{"compound": "adsorbed SiHN(CH3)2 on the Si-terminated (011) facet of PtSi (axes chosen so that b < a < c)", "method": "rev-vdW-DF2", "net Bader charge on the adsorbate [e]": 0.10, "work function change on adsorption (one adsorbate per 1.58 nm²) [eV]": -0.84, "highest harmonic wavenumber of the adsorbate [cm-1]": 3035}
{"compound": "cyclo[CCCH2CH2CHCHCH2CH] adsorbed on Ru(0001)", "method": "rev-vdW-DF2", "net Bader charge on the adsorbate [e]": -0.94, "work function change on adsorption (one adsorbate per 1.02 nm²) [eV]": -0.98, "highest harmonic wavenumber of the adsorbate [cm-1]": 3007}
{"compound": "HNMe2 adsorbed on Si(100)-(2×1), with one Cl on each dimer atom", "system": "coverage 0.85 per nm², intact", "method": "r2SCAN+rVV10", "net Bader charge on the adsorbate [e]": 0.01, "vacuum level shift on adsorption [eV]": -0.01}
{"compound": "atomic Cl adsorbed on hydroxylated α-Al2O3(1-102), with 4.1 terminal OH and 4.1 bridging OH per nm²", "system": "coverage 0.82 per nm²", "method": "r2SCAN+rVV10", "net Bader charge on the adsorbate [e]": -0.44, "vacuum level shift on adsorption [eV]": -0.01, "magnitude of the adsorbate's Hirshfeld spin moment [μB]": 0.46}
{"compound": "BuOH adsorbed on bare Cu(111)", "system": "coverage 1.14 per nm², intact", "method": "r2SCAN+rVV10", "net Bader charge on the adsorbate [e]": -0.03, "work function change on adsorption [eV]": -1.05}
{"compound": "CO adsorbed at the bare (101) facet of anatase-phase TiO2", "system": "coverage 0.86 per nm², intact", "method": "r2SCAN+rVV10", "net Bader charge on the adsorbate [e]": 0.03, "vacuum level shift on adsorption [eV]": -0.26}
{"compound": "Ir(PF3) on Al/Ir-terminated IrAl(110)", "method": "rev-vdW-DF2", "net Bader charge on the adsorbate [e]": -1.06, "work function change on adsorption (one adsorbate per 1.02 nm²) [eV]": 0.28, "highest harmonic wavenumber of the adsorbate [cm-1]": 818}
{"compound": "CH3CH2CH2CH adsorbed on Ir(111)", "method": "rev-vdW-DF2", "net Bader charge on the adsorbate [e]": -0.11, "work function change on adsorption (one adsorbate per 1.03 nm²) [eV]": -0.73, "highest harmonic wavenumber of the adsorbate [cm-1]": 3013}
{"compound": "RuCpEt(CO)2 adsorbed on bare W(110)", "system": "coverage 0.88 per nm², intact", "method": "r2SCAN+rVV10", "net Bader charge on the adsorbate [e]": -2.32, "work function change on adsorption [eV]": -1.14}
{"compound": "BF3 adsorbed on α-cristobalite SiO2(101) with 4.9 single silanols per nm²", "system": "coverage 0.61 per nm², intact", "method": "r2SCAN+rVV10", "net Bader charge on the adsorbate [e]": -0.06, "vacuum level shift on adsorption [eV]": 0.42}
{"compound": "Mo(CH2CHCH2)(CO)(ads) on Mo(111)", "method": "rev-vdW-DF2", "net Bader charge on the adsorbate [e]": -1.28, "work function change on adsorption (one adsorbate per 1.2 nm²) [eV]": -0.18, "highest harmonic wavenumber of the adsorbate [cm-1]": 3060}
{"compound": "hydroxylated monoclinic HfO2(-111) (2.3 terminal OH and 2.3 bridging OH per nm²) with adsorbed RuO4", "system": "coverage 0.76 per nm², intact", "method": "r2SCAN+rVV10", "net Bader charge on the adsorbate [e]": -0.32, "vacuum level shift on adsorption [eV]": 0.21}
{"compound": "SiH2OC(CH3)(CHC(CH3)(O)) adsorbed on Ru/Si-terminated CsCl-type RuSi(110)", "method": "rev-vdW-DF2", "net Bader charge on the adsorbate [e]": -0.75, "work function change on adsorption (one adsorbate per 0.97 nm²) [eV]": -0.74, "highest harmonic wavenumber of the adsorbate [cm-1]": 3050}
{"compound": "CH3N(CH3)CHCH(CH3)O adsorbed on Ni/Si-terminated NiSi(111)", "method": "rev-vdW-DF2", "net Bader charge on the adsorbate [e]": -1.45, "work function change on adsorption (one adsorbate per 1.16 nm²) [eV]": -1.13, "highest harmonic wavenumber of the adsorbate [cm-1]": 3042}
{"compound": "CH3C on Al/Rh-terminated RhAl(110)", "method": "rev-vdW-DF2", "net Bader charge on the adsorbate [e]": -0.37, "work function change on adsorption (one adsorbate per 1.01 nm²) [eV]": -0.48, "highest harmonic wavenumber of the adsorbate [cm-1]": 2989}
{"compound": "HCOO on C-precovered Rh(111) (4.0 C/nm²)", "system": "1.01 nm² cell", "method": "rev-vdW-DF2", "net Bader charge on the adsorbate [e]": -0.48, "work function change on adsorption [eV]": -0.31, "highest harmonic wavenumber of the adsorbate [cm-1]": 2953}
{"compound": "H2O adsorbed on TiN(111), with a full layer of O in the places of the next N, and H on one O in three", "system": "coverage 1.08 per nm², intact", "method": "r2SCAN+rVV10", "remark": "an idealized termination", "net Bader charge on the adsorbate [e]": 0.02, "work function change on adsorption [eV]": 0.49}
{"compound": "CO adsorbate on hydroxylated hexagonal wurtzite ZnO(10-10) with surface densities of 3.0 nm⁻² terminal OH, 3.0 nm⁻² bridging OH and 3.0 nm⁻² H2O", "system": "coverage 0.75 per nm², intact", "method": "r2SCAN+rVV10", "remark": "at best metastable, as a reacted form is lower in r2SCAN+rVV10", "net Bader charge on the adsorbate [e]": -0.01, "vacuum level shift on adsorption [eV]": -0.02}
{"compound": "HNEt2 adsorbed on bare NiAl(110)", "system": "coverage 1.08 per nm², intact", "method": "r2SCAN+rVV10", "net Bader charge on the adsorbate [e]": -0.10, "work function change on adsorption [eV]": -1.33}
{"compound": "SiI2OCH(CH2N(CH3)2)(CH3)(ads) on Ni2Si(100) with Ni surface termination (δ phase, axis convention b < a < c)", "method": "rev-vdW-DF2", "net Bader charge on the adsorbate [e]": 0.12, "work function change on adsorption (one adsorbate per 1.57 nm²) [eV]": -0.74, "highest harmonic wavenumber of the adsorbate [cm-1]": 3071}
{"compound": "Ti(CH3NCH2) on Si/Ti-terminated Ti5Si3(0001)", "method": "rev-vdW-DF2", "net Bader charge on the adsorbate [e]": 0.03, "work function change on adsorption (one adsorbate per 1.44 nm²) [eV]": -0.59, "highest harmonic wavenumber of the adsorbate [cm-1]": 2958}
{"compound": "AlClF adsorbate on Al3Ta(110), Al-terminated", "method": "rev-vdW-DF2", "net Bader charge on the adsorbate [e]": -0.45, "work function change on adsorption (one adsorbate per 1.4 nm²) [eV]": 0.34, "highest harmonic wavenumber of the adsorbate [cm-1]": 523}
{"compound": "atomic F adsorbed on bare CoSi2(111), ending in a Si-Co-Si trilayer", "system": "coverage 0.91 per nm²", "method": "r2SCAN+rVV10", "net Bader charge on the adsorbate [e]": -0.88, "work function change on adsorption [eV]": 0.13, "magnitude of the adsorbate's Hirshfeld spin moment [μB]": 0.00}